Task: estimate the r²SCAN+rVV10 result for a Co atom (in a molecule with no bond to the surface; bonded to 7 C) of intact adsorbed CoCp(CO)2 on α-cristobalite SiO2(101) surface with 4.9 single silanol groups per nm² (surface coverage 0.61 nm⁻²).
Answer: Co-C bond length (min) 1.71 Å, max. Co-C bond distance 2.09 Å and vertical distance above the highest heavy atom of the adsorbate-free surface 2.3 Å

Task: estimate the r²SCAN+rVV10 result for a Co atom (bonded to 7 C, and to 4 Mo of the surface) of intact adsorbed CoCp2 on bare (110)-oriented molybdenum surface (surface coverage 0.89 nm⁻²) (remark: partly dissociated, with a bond stretched by over 18%).
Answer: Co-C bond length (min) 2.01 Å, max. Co-C bond distance 2.42 Å, min. Co-Mo bond length (to surface) 2.53 Å, d_max(Co–Mo_surf) 3.02 Å and vertical distance above the highest heavy atom of the adsorbate-free surface 2.1 Å

Q: What does r²SCAN+rVV10 give for a Co atom (bonded to 7 C, and to 2 Al of the surface) of intact adsorbed CoCp(CO)2 on RuAl(110) (clean surface) (surface coverage 1.00 nm⁻²)?
A: The Co-C bond length (min) is 1.98 Å, the max. Co-C bond distance is 2.14 Å, the min. Co-Al bond length (to surface) is 2.54 Å, the d_max(Co–Al_surf) is 2.58 Å and the vertical distance above the highest heavy atom of the adsorbate-free surface is 2.0 Å.